| crystal | functional | remark | activation energy from the adsorbed reactant [eV] | ETS relative to the gas-phase reactant [eV] |
|---|---|---|---|---|
| cyclo[CH₂CH₂CH₂CH₂CHCH]_ads → cyclo[CH₂CH₂CH₂CHCHCH]_ads + H_ads at the iridium (100) surface | r2SCAN+rVV10//rev-vdW-DF2 | the same calculation in rev-vdW-DF2 missed its lab check | 0.20 | -1.90 |